DFT results

Q: What does r²SCAN give for the barium aluminum ruthenium oxide Ba2AlRuO6 [R-3m, no. 166]?
A: The computed bandgap energy is 1.13 eV.

Q: What does HSE06 give for the aluminum vanadium oxide AlVO4 [I41md, no. 109]?
A: The computed bandgap energy is 2.09 eV.

Task: estimate the HSE06 result for rock-salt MgS [Fm-3m].
Answer: computed bandgap energy 3.82 eV

Q: What does PBE give for Ca5Sb3H [P63/mcm, no. 193]?
A: The computed bandgap energy is 0.00 eV.

Q: What does HSE06 give for ordered K1.5Na0.5O [R-3m, no. 166]?
A: The computed bandgap energy is 2.94 eV.

Task: estimate the PBE result for the Ta-Ru compound TaRu3 [P63/mmc, no. 194].
Answer: computed bandgap energy 0.00 eV

Q: What does r²SCAN give for the lithium magnesium niobium boride LiMgNb2B6 [R3m, no. 160] (non-spin-polarized)?
A: The computed bandgap energy is 0.00 eV.

Task: estimate the PBE result for Mg2Hf3Ta2O13 [P1] (no spin).
Answer: computed bandgap energy 3.64 eV

Q: What does DD-r²SCANH with spin-orbit coupling give for the rubidium bismuth fluoride RbBi2F7 [C2, no. 5]?
A: The computed bandgap energy is 7.96 eV.

Q: What does PBE give for Fe2Ga [P63/mmc]?
A: The computed bandgap energy is 0.00 eV.

Task: estimate the GW (G₀W₀@HSE06) result for Ba5HTe2F7 [P1, no. 1].
Answer: computed bandgap energy 3.28 eV

Task: estimate the PBE result for the sodium chromium chloride Na2CrCl4 [Pbam, no. 55].
Answer: computed bandgap energy 0.00 eV

Task: estimate the r²SCAN result for the manganese cobalt tin antimonide Mn4Co8Sn3Sb [Pm-3m, no. 221].
Answer: computed bandgap energy 0.00 eV

Q: What does r²SCAN+rVV10 give for YMn4Ni2Ge2 [I4/mmm]?
A: The computed bandgap energy is 0.00 eV.

Task: estimate the r²SCAN result for Ti2Co3IrBe2 [Pn-3m].
Answer: computed bandgap energy 0.00 eV

Task: estimate the HSE06+D3 result for the magnesium iodide MgI2 [I-42d, no. 122].
Answer: computed bandgap energy 4.69 eV

Q: What does r²SCAN give for GdC2 [Cmcm]?
A: The computed bandgap energy is 0.00 eV.

Task: estimate the r²SCAN+rVV10 result for the lanthanum zirconium arsenide LaZrAs [I4/mmm, no. 139].
Answer: computed bandgap energy 0.00 eV

Task: estimate the DD-RSH-CAM with spin-orbit coupling result for SnP2Se6 [C2, no. 5].
Answer: computed bandgap energy 1.46 eV

Task: estimate the HSE06 result for the gallium hafnium sulfide Ga2HfS4 [P63/mmc, no. 194].
Answer: computed bandgap energy 1.32 eV

Q: What does HSE06 give for the cesium aluminum fluoride Cs3Al2F9 [R3m, no. 160]?
A: The computed bandgap energy is 9.17 eV.

Task: estimate the HSE06 result for CsAsSO6 [Cmcm].
Answer: computed bandgap energy 5.05 eV

Task: estimate the DD-RSH-CAM result for the potassium phosphide K2P3 [Fmmm, no. 69].
Answer: computed bandgap energy 1.86 eV

Q: What does HSE06 give for the barium strontium yttrium oxide Ba2SrY4O9 [R32, no. 155]?
A: The computed bandgap energy is 5.29 eV.